Calculated properties

Crystal & Symmetry & Method & Remark & ΔHf [eV/atom] \\
\hline
Rb2NaInF6 & Fm-3m & PET-MAD-S 1.6 (machine-learned potential) & - & -3.04 \\
Ag2Fe2TeS3 & C2 & r²SCAN & not the ground state; doubtful & -0.05 \\
IrCoCu2Al4 & Cmm2 & GGA-PBEsol & - & -0.53 \\
MgCdS2 & Cm & r2SCAN+D3(BJ) & doubtful: it includes the strain energy of another functional's geometry & -1.28 \\